Simulation summary

trigonal Cd5HgS5Se (P3m1, #156), neutral V_Cd (site 1 of 5), 36 atoms per supercell by GGA-PBEsol (remark: doubtful: the moment doesn't fit the electron count, so bands are partly filled on this k-mesh) => net spin magnetic moment per cell 0.574 Bohr magnetons, maximum atom-resolved spin moment 0.063 Bohr magnetons
rhombohedral ordered InGa0.5Al0.5S3 (R3, #146), Mo_In (site 1 of 2), on 1 of 6 sublattice sites by GGA-PBEsol (remark: doubtful) => net spin magnetic moment per cell 2.998 Bohr magnetons, maximum atom-resolved spin moment 1.967 Bohr magnetons
monoclinic ordered Ga0.5Al0.5B2N3 (Cm, #8), Pb_Al, on 1 of 6 sublattice sites by GGA-PBEsol => net spin magnetic moment per cell 0.999 Bohr magnetons, maximum atom-resolved spin moment 0.214 Bohr magnetons
MnS (R-3m), neutral O interstitial, 28-atom cell by GGA-PBEsol (remark: doubtful: the moment doesn't fit the electron count, so bands are partly filled on this k-mesh) => net spin magnetic moment per cell 1.565 Bohr magnetons, maximum atom-resolved spin moment 3.972 Bohr magnetons
cubic Hf3GeO8 (P-43m, #215), Y_Hf, on 1 of 6 sublattice sites by AM05 (remark: doubtful) => net spin magnetic moment per cell 0.002 Bohr magnetons, maximum atom-resolved spin moment 0.000 Bohr magnetons
CdZnSeTe (P3m1), Bi substituting for Cd (next to 4 Te), 1 in 8 by GGA-PBEsol (remark: doubtful: the moment doesn't fit the electron count, so bands are partly filled on this k-mesh) => net spin magnetic moment per cell 0.667 Bohr magnetons, maximum atom-resolved spin moment 0.119 Bohr magnetons
rock-salt PbTe (Fm-3m), neutral Pb vacancy, 32-atom cell by revPBE (remark: doubtful) => net spin magnetic moment per cell 0.231 Bohr magnetons, maximum atom-resolved spin moment 0.011 Bohr magnetons
monoclinic LaTaO4 (P21/c), Mo substituting for Ta, 1 in 4 by GGA-PBE => net spin magnetic moment per cell 1 Bohr magnetons
rhombohedral CsLaS2 (R-3m, #166), neutral V_La, biaxial ε_∥ = +2%, (0001) plane in the ordered lattice's basis, cell size 28 atoms by GGA-PBEsol => net spin magnetic moment per cell 3 Bohr magnetons, maximum atom-resolved spin moment 0.284 Bohr magnetons
trigonal ordered In0.5Ga0.5S0.75Se0.25 (P3m1, #156), neutral V_Ga (site 1 of 2), biaxial ε_∥ = +1.5% on (0001), 32 atoms/cell by PBE+D4 (remark: doubtful) => net spin magnetic moment per cell 0.244 Bohr magnetons, maximum atom-resolved spin moment 0.030 Bohr magnetons
rutile SnO2, Fe_Sn, on 1 of 8 sublattice sites by GGA-PBE (remark: doubtful: the moment doesn't fit the electron count, so bands are partly filled on this k-mesh) => net spin magnetic moment per cell 2.5 Bohr magnetons, maximum atom-resolved spin moment 2.023 Bohr magnetons
monoclinic Ga2AlN3 (Cm, #8), neutral V_Ga (site 4 of 4), 24 atoms per supercell by GGA-PBEsol => net spin magnetic moment per cell 2.976 Bohr magnetons, maximum atom-resolved spin moment 0.486 Bohr magnetons
CdI2-type HfSe2, Nb_Hf, on 1 of 9 sublattice sites by LDA (remark: doubtful) => net spin magnetic moment per cell 0.332 Bohr magnetons, maximum atom-resolved spin moment 0.133 Bohr magnetons
tetragonal ordered W0.5Mo0.5O3 (P4cc, #103), Ta_W, on 1 of 4 sublattice sites by HSE03 (remark: doubtful) => net spin magnetic moment per cell 0.004 Bohr magnetons, maximum atom-resolved spin moment 0.001 Bohr magnetons
orthorhombic ordered Hf0.25Zr0.75O2 (Pmm2, #25), Y_Zr (site 1 of 2), on 1 of 6 sublattice sites by GGA-PBEsol (remark: doubtful) => net spin magnetic moment per cell 0.412 Bohr magnetons, maximum atom-resolved spin moment 0.066 Bohr magnetons
Ba2CaWO6 (I4/m), neutral F interstitial, 30-atom cell by r²SCAN => net spin magnetic moment per cell 1 Bohr magnetons, maximum atom-resolved spin moment 0.467 Bohr magnetons
Hf2N2IBr, S substituting for Br in a sheet, 1 in 4 by GGA-PBE (remark: doubtful: the moment doesn't fit the electron count, so bands are partly filled on this k-mesh) => net spin magnetic moment per cell 0.556 Bohr magnetons, maximum atom-resolved spin moment 0.094 Bohr magnetons
tetragonal ordered Ba0.75Ca0.25FCl (I4mm, #107), neutral V_Cl (13-fold site), 24 atoms per supercell by r2SCAN+D4 => net spin magnetic moment per cell 1 Bohr magnetons, maximum atom-resolved spin moment 0.019 Bohr magnetons
orthorhombic SbSeI (Pnma, #62), P_Se, on 1 of 8 sublattice sites by PBE+D3(BJ) (remark: doubtful) => net spin magnetic moment per cell 0.447 Bohr magnetons, maximum atom-resolved spin moment 0.052 Bohr magnetons
tetragonal CoZnTe2 (P-4m2, #115), neutral V_Te, biaxial ε_∥ = +3% on (001), 32 atoms/cell by GGA-PBEsol => net spin magnetic moment per cell 0.002 Bohr magnetons, maximum atom-resolved spin moment 1.627 Bohr magnetons
Sr2HfRuO6 (I4/m), F substituting for O (6-fold site), 16.7% F by WC => net spin magnetic moment per cell 1 Bohr magnetons, maximum atom-resolved spin moment 0.649 Bohr magnetons
orthorhombic HfSnSi2O8 (Cmm2, #35), Cl_O (site 4 of 4), on 1 of 16 sublattice sites by rSCAN => net spin magnetic moment per cell 0.943 Bohr magnetons, maximum atom-resolved spin moment 0.391 Bohr magnetons
hexagonal BaFe2S4 (P63, #173), Ni_Fe, on 1 of 8 sublattice sites by GGA-PBEsol => net spin magnetic moment per cell 2.002 Bohr magnetons, maximum atom-resolved spin moment 2.648 Bohr magnetons
monoclinic ordered MnSe0.5Te0.5 (Cm, #8), neutral V_Te, 32 atoms per supercell by LDA => net spin magnetic moment per cell 0.000 Bohr magnetons, maximum atom-resolved spin moment 4.301 Bohr magnetons